DFT results

Crystal & Case & Method & Remark & Result \\
\hline
an adlayer of BH on W(110) & 1.14 nm² cell & RPBE//rev-vdW-DF2 & lies above a mixture of thinner and denser layers in rev-vdW-DF2 & integral formation energy per adsorbate at 2.6 nm⁻², BH₃(g)/H₂(g) references -1.77 eV; integral formation energy per adsorbate at 10.5 nm⁻², BH₃(g)/H₂(g) references -1.70 eV \\
adlayer of atomic N on Al-terminated D023-ZrAl3(110) & supercell area of 1.47 nm² & optB88-vdW//rev-vdW-DF2 & not checked against measurements & adsorbate formation energy averaged over the layer, 0.7 nm⁻², with the chemical potential set by N₂(g) -1.51 eV; adsorbate formation energy averaged over the layer, 2.0 nm⁻², with the chemical potential set by N₂(g) -1.45 eV \\
SiF(ads) on Pt(111) & supercell area of 1.29 nm² & rev-vdW-DF2 & - & average formation energy per adsorbate at a coverage of 0.8 nm⁻², relative to gas-phase HF, SiH₄ and H₂ -3.53 eV; average formation energy per adsorbate at a coverage of 2.3 nm⁻², relative to gas-phase HF, SiH₄ and H₂ -3.46 eV; average formation energy per adsorbate at a coverage of 4.7 nm⁻², relative to gas-phase HF, SiH₄ and H₂ -3.35 eV \\
adlayer of acac on Si-terminated PtSi(011) (axes b < a < c) & 1.58 nm² cell, acac: acetylacetonate & r²SCAN+rVV10//rev-vdW-DF2 & not checked against measurements & average formation energy per adsorbate at a coverage of 1.3 nm⁻², relative to gas-phase CH₄, H₂O and H₂ 3.73 eV; average formation energy per adsorbate at a coverage of 1.9 nm⁻², relative to gas-phase CH₄, H₂O and H₂ 3.73 eV \\